First-principles data

Ir3Ni7 [C2/m], (110) surface, 10.4 Å film
functional: v2-sregTM
density of states within about 0.2 eV of the Fermi level: 1.840 states/eV per atom

WMo2Co2 [I4mm, No. 107]
functional: DFT-PBEsol
density of states within about 0.2 eV of the Fermi level: 1.101 states/eV per atom
spin polarisation near the Fermi level: -39.85 %
largest spin moment on one atom: 0.876 μB

Rh2InP(100) [Pmmn, No. 59], thickness t = 5.3 Å
functional: DFT-PBEsol
density of states within about 0.2 eV of the Fermi level: 0.606 states/eV per atom

Ni3In(0001) [P63/mmc, No. 194], thickness t = 6.2 Å
functional: DFT-PBEsol
density of states within about 0.2 eV of the Fermi level: 1.364 states/eV per atom
largest spin moment on one atom: 0.344 μB

Pt2Cu [Pnma], (001) surface, 12.2 Å film
functional: DFT-r2SCAN
density of states within about 0.2 eV of the Fermi level: 0.905 states/eV per atom

Ba3Pd2Cu2(010) [C2/m, No. 12], thickness t = 6.6 Å
functional: DFT-HSE06
density of states within about 0.2 eV of the Fermi level: 0.545 states/eV per atom

AgCu5Zn4(110) [P4/mmm, No. 123], thickness t = 6.2 Å
functional: DFT-r2SCAN
remark: doubtful: the cells may differ in a second way, such as a distortion that only some of them made, so their differences needn't come from the stated change
density of states within about 0.2 eV of the Fermi level: 0.305 states/eV per atom

NiTi martensite(001), thickness t = 18.6 Å
functional: DFT (LDA)
density of states within about 0.2 eV of the Fermi level: 0.868 states/eV per atom

TiRh8, (110) film, about 11 Å thick ({100} on the underlying cubic axes)
functional: HISS
density of states within about 0.2 eV of the Fermi level: 0.755 states/eV per atom

YNiCuSi2(100) [I-4m2, No. 119], thickness t = 11.8 Å
functional: DFT (LDA)
density of states within about 0.2 eV of the Fermi level: 0.535 states/eV per atom

ScTiPd2(110) [P4/mmm, No. 123], thickness t = 8.9 Å
functional: DFT-HSE06
density of states within about 0.2 eV of the Fermi level: 0.504 states/eV per atom

BaIr [P63/mmc, No. 194]
functional: HSE12s
density of states within about 0.2 eV of the Fermi level: 1.155 states/eV per atom

MgRuCoGe(110) [F-43m, No. 216], thickness t = 18.8 Å
functional: r2SCAN+rVV10
density of states within about 0.2 eV of the Fermi level: 0.588 states/eV per atom

Ag7Cu2(100) [C2/m, No. 12], thickness t = 8.6 Å
functional: DFT-r2SCAN
density of states within about 0.2 eV of the Fermi level: 0.264 states/eV per atom

SrRuSb2 [P4/nmm]
functional: r2SCAN+D3(BJ)-ATM
remark: doubtful
density of states within about 0.2 eV of the Fermi level: 0.371 states/eV per atom

Sc6FeSe2(10-10) [P-62m, No. 189], thickness t = 19.0 Å
functional: DFT-HSE06
remark: doubtful: the cells may differ in a second way, such as a distortion that only some of them made, so their differences needn't come from the stated change
density of states within about 0.2 eV of the Fermi level: 0.573 states/eV per atom